DFT results

SiH2(SiH3)-H + F⁻ (aqueous Si-H cleavage, Si cluster model) (3 additional explicit H₂O, etchant at 1 mol L⁻¹, associative reaction path) was studied in LC-ωPBE-D3(BJ)/SMD//B3LYP-D4 (remark: this method missed its lab check), where its ΔG(separated reactants → reactant complex) at 25 °C equals 31.7 kJ/mol, its ΔG_TS1 relative to the sum of the isolated reactants (Si–F bond making, T = 25 °C) equals 66.6 kJ/mol, its Gibbs free energy change for forming the intermediate adduct from the separated reactants at 25 °C equals 64.4 kJ/mol, its Gibbs energy change from the separated reactants to transition state 2 (Si–H bond scission accompanied by hydrogen transfer) at 25 °C equals 118.6 kJ/mol and its free energy of the product complex with respect to the isolated reactants at 25 °C equals -6.7 kJ/mol.